At the binary-encounter-Bethe (BEB) theory on Hartree-Fock orbitals with an ωB97M-V threshold level, gaseous GaOBr (name: bromooxogallium) (remark: not checked against measurements) shows a peak total electron-impact ionization cross section of 8.16 Å² and an electron energy at the peak of the ionization cross section of 76 eV.

At the transition-state theory on rev-vdW-DF2//r²SCAN+rVV10 level, tricarbonyl(trimethylenemethane)ruthenium adsorbed on a full inhibitor layer of butylphosphonic acid (bound by BuPO3H2 → PC4H10O3* + ½ H2; 5.9 per nm²) on bare Mo(110) (1.54 nm² cell, gas at 10 Pa) (remark: not checked against measurements; with estimated vibrations) shows a log10 of the equilibrium fractional coverage by the intact molecule, ignoring reactions (250 °C) of -11.9.

According to ωB97X-D3(BJ), gaseous IrO2I⁻ (doublet, anion of: iododioxoiridium) has a Ir-O distance (center to ligand) of 1.726 Å, a Ir-I distance of 2.560 Å, a I-Ir-O angle of 116 degrees and a O-Ir-O angle of 129 degrees.

According to r²SCAN + SOC + Boltzmann transport with a constant mean free path, LuNiBC in P4/nmm, No. 129 (r2SCAN-relaxed structure) (remark: not checked against measurements) has a transverse orbital magnetoresistance Δρ/ρ (averaged over three axes, with field times mean free path at 100 T nm) of 0.59 %, a transverse orbital magnetoresistance Δρ/ρ (averaged over three axes, with field times mean free path at 1000 T nm) of 19 %, a longitudinal orbital magnetoresistance Δρ/ρ (averaged over three axes, with field times mean free path at 100 T nm) of 0.16 % and a longitudinal orbital magnetoresistance Δρ/ρ (averaged over three axes, with field times mean free path at 1000 T nm) of 3.4 %.

According to r²SCAN+rVV10, monoclinic (P21/c) HfO2 with Ga on 12.5% of the cation sites and Nb on 12.5% of the cation sites (stress-free, one quasi-random Hf24Ga4Nb4O64 cell) has an effective coordination number of O of 3.3 and a mean bond length of O of 2.092 Å.

At the rev-vdW-DF2 level, an ordered monolayer of the thiol C4H10S (R-SH → RS* + ½ H2, R = butyl) on bare Rh(111) (4.6 molecules per nm², 2 per cell) shows a number of gauche bonds in the tails of 0 per cell, a mean number of bonds to the surface of 2.5 per molecule and a mean bond length from the molecule's S to the surface's Rh of 2.38 Å.

According to HSE06 on r²SCAN geometries, a Ga atom (bonded to 4 O; 3.57 Å from the defect) at interstitial H (charge +1; as a hydroxyl; nearest metals Ga at 2.2 Å, Ga at 2.3 Å, Ga at 2.6 Å, Ga at 2.8 Å and Ga at 3.4 Å) in amorphous Ga-Zn oxide (Ga:Zn = 2:1) (remark: such values missed their lab check; a learned potential made the glass) has a quadrupole coupling C_Q of ⁷¹Ga of 23.1 MHz.

According to unimolecular rate theory on ωB97M(2)//PBE0-D3(BJ), gaseous WOF (partial pressure 10 Pa in 100 Pa of N2) (remark: the same calculation in ωB97M-V missed its lab check on main-group rates; spin-orbit coupling is treated only roughly; a ground state's spin is unsure) has a log10 of an upper bound on the total one-step unimolecular decomposition rate in s⁻¹ (100 °C) of -68.8, a log10 of an upper bound on the total one-step unimolecular decomposition rate in s⁻¹ (200 °C) of -52.2, a log10 of an upper bound on the total one-step unimolecular decomposition rate in s⁻¹ (300 °C) of -41.5 and a log10 of an upper bound on the total one-step unimolecular decomposition rate in s⁻¹ (400 °C) of -33.9.

At the ωB97M-V//ωB97X-D3(BJ) level, the gas-phase dissociative electron attachment e⁻ + SiH3(nBu) → SiH3 + nBu⁻ (remark: not checked against measurements) shows a thermochemical threshold energy at 0 K of 3.69 eV.

At the transition-state theory on rev-vdW-DF2//r²SCAN+rVV10 level, MoO2Cl2 adsorbed on a full inhibitor layer of butanethiol (bound by BuSH → C4H9S* + ½ H2; 6.1 per nm²), less one molecule per cell, on bare Co(0001) surface (surface cell area 1.47 nm²) (remark: not checked against measurements; with estimated vibrations) shows a Arrhenius activation energy of molecular desorption (400 °C) of 1.59 eV, a log10 of the rate constant of molecular desorption in s⁻¹ (250 °C) of 1.9, a log10 of the rate constant of molecular desorption in s⁻¹ (400 °C) of 5.3 and a log10 of the rate constant of molecular desorption in s⁻¹ (550 °C) of 7.5.

According to ωB97M(2)//PBE0-D3(BJ), the gas-phase reaction ZnHF → Zn + HF (remark: not checked against measurements) has an activation enthalpy at 298 K (one step) of 285.9 kJ/mol.

According to ωB97M-V//ωB97X-D3(BJ), the gas-phase dissociation RuCp(CO)⁺ → Ru(CO) + Cp⁺ (remark: not checked against measurements) has a dissociation energy at 0 K of 5.49 eV.

At the r²SCAN+rVV10 level, the band of the skeletal bend at N bonded to two C and Hf (mixed with the skeletal bend at Hf bonded to Ge and three N; torsion of CH3 bonded to N; one mode per cell) at the reacting site after the step Ge-H* + Hf(NMe2)4 → Ge-Hf(NMe2)3* + HNMe2 on Ge(100)-(2×1):H with one H bonded to each Ge of every dimer (1.3 nm² surface cell) (remark: the product may have lower forms) shows a share of the named motion in the band of 35 %.

According to r²SCAN+rVV10, an N atom (bonded to H and 2 C) of intact adsorbed imidazole on Si(100)-(2×1):Cl with Cl–Si–Si–Cl dimers (coverage 0.85 × 10¹⁴ cm⁻²) (remark: a bond of the surface opens) has a bond length N-H of 1.01 Å, a shortest bond length N-C of 1.33 Å, a longest bond length N-C of 1.38 Å and a height above the adsorbate-free surface's top heavy atom of 1.4 Å.

At the r²SCAN+rVV10 level, Ir(111), with a quarter layer of O in fcc hollows (2×2), after adsorbing 15.7 Cl per nm² (1.02 nm² cell) (remark: a rebuilt layer, which a real surface needn't reach; from a provisional projection) shows a mean ICOHP of the intact back bonds to Ir, O before the modification (lifted surface Ir bonded to 4 Cl of the added atoms) of -2.79 eV and a mean ICOHP of the intact back bonds to Ir, O after the modification (lifted surface Ir bonded to 4 Cl of the added atoms) of -2.48 eV.

At the detailed balance with unit sticking on RPBE//rev-vdW-DF2 level, MoOCl2 adsorbed on Si-terminated Mo5Si3(110) (remark: the same calculation in rev-vdW-DF2 missed its lab check on binding energies) shows a log10 of the desorption rate constant in s⁻¹ (200 °C) of -3.6, a log10 of the desorption rate constant in s⁻¹ (300 °C) of 0.5 and a log10 of the desorption rate constant in s⁻¹ (400 °C) of 3.3.